Simulation summary

Formula; System; Functional; Remark; Result
amorphous Al2O3 with 7.2 OH per nm²; "reaction O-[C4H12NSi]* + Mo(NMe2)4 → O-Mo(NMe2)3* + [C4H12NSi]NMe2 (Mo(NMe2)4 = tetrakis(dimethylamido)molybdenum) at a full inhibitor layer of bis(dimethylamino)dimethylsilane (bound by SiMe2(NMe2)2 + H* → SiC4H12N* + C2H7N; 1.8 per nm²), 1.11 nm² cell"; r2SCAN+rVV10; "an unconfirmed saddle; its electronic state is in doubt; one patch of a glass that a learned potential made; the slab has a lower form"; "reacting Si-N distance at the transition state 1.86 Å; reacting Mo-O distance at the transition state 2.33 Å; reacting Si-O distance at the transition state 2.24 Å; reacting Mo-N distance at the transition state 2.21 Å"
amorphous HfO2 with 6.7 OH per 100 Å² of surface; "reaction O-[C3H9Si]* + Hf(NMe2)4 → O-Hf(NMe2)3* + [C3H9Si]NMe2 (Hf(NMe2)4 = tetrakis(dimethylamido)hafnium) at a full inhibitor layer of (diethylamino)trimethylsilane (bound by SiMe3(NEt2) + H* → SiC3H9* + C4H11N; 2.5 per nm²), surface cell area 1.19 nm²"; r2SCAN+rVV10; "an unconfirmed saddle; one patch of a glass that a learned potential made; other bonds change too"; "reacting Si-N distance at the transition state 2.39 Å; reacting Hf-O distance at the transition state 2.24 Å; reacting Si-O distance at the transition state 1.79 Å; reacting Hf-N distance at the transition state 2.10 Å"